crystal & symmetry & case & theory & electronic density of states near the Fermi level (within about 0.2 eV) [states/eV per atom] & E(ε) − E(0) [meV atom⁻¹] & average in-plane stress (tensile positive) [GPa] \\
\hline
AgCu$_4$NiSn$_2$ & Pm, monoclinic & +1% isotropic strain within the (010) plane & WC & 0.396 & 1.488 & 1.555 \\